{"compound": "melt-quenched amorphous Te-As-Ga (40 at.% As and 10 at.% Ga, balance Te)", "method": "HSE06", "remark": "a learned potential made the glass", "calculated gap without tail states [eV]": 1.41}
{"compound": "amorphous Sn9Ge5Se86", "method": "r²SCAN", "remark": "a learned potential made the glass", "static dielectric constant": 9.14}
{"compound": "melt-quenched amorphous Zn0.55Si0.28Sn0.17O1.45", "method": "r2SCAN with HSE06's shift", "remark": "a learned potential made the glass", "refractive index at 633 nm": 1.836}
{"compound": "melt-quenched amorphous hafnium silicon oxynitride (Hf0.94Si0.06O0.8N0.8)", "method": "r²SCAN", "remark": "a learned potential made the glass", "static dielectric constant": 22.3}